DFT results

diffusion of the interstitial B along the Σ3 (111)[1-10] symmetric tilt grain boundary in CsCl-type RuAl by DFT-PBEsol (remark: not checked against measurements; some host atoms leave their sites in the lowest form) -> E_segr vs the same defect in bulk RuAl (<0 = bound) -0.25 eV